First-principles data

formula; case; functional; remark; result
interstitial H near the interface of amorphous Al2O3 on ZnO(11-20); site in a-Al2O3 at 2.7 Å from interface no. 1, bound to 1 O in the +1 state and to 2 Al in the -1 state; HSE06; one site in one model; "integrated spin density in charge state -1 0.00 μ_B; nearest-neighbor distance of the H atom, to Al, charge state -1 1.653 angstrom; Q(H) from IAO analysis, charge state -1 -0.26 e"
O interstitial near the amorphous HfO2/amorphous InGaZn4O7 interface; site in a-InGaZn4O7 at 4.0 Å from interface no. 2, bound to 1 O in the +2 state and to 4 Zn in the -2 state; HSE06; one site in one model; "integrated spin density in charge state -2 0.00 μ_B; nearest-neighbor distance of the O atom, to Zn, charge state -2 1.948 angstrom; Q(O) from IAO analysis, charge state -2 -1.42 e"
Sb on Si's site near the interface of SiO2 on Si0.75Ge0.25(001) strained to Si; d = 1.7 Å from interface 1 into a-SiO2, local coordination 4 × O; HSE06; one site in one model; "integrated spin density in charge state +1 0.00 μ_B; nearest-neighbor distance of the Sb atom, to O, charge state +1 1.915 angstrom; Q(Sb) from IAO analysis, charge state +1 1.57 e"
near-interface N dangling bond back-bonded to three Ga atoms in Si3N4/GaN(1-100); within GaN, 0.8 Å from interface no. 1; HSE06; one site in one model; "integrated spin density in charge state -1 0.00 μ_B; nearest-neighbor distance of the N atom, to Ga, charge state -1 1.824 angstrom; Q(N) from IAO analysis, charge state -1 -0.93 e"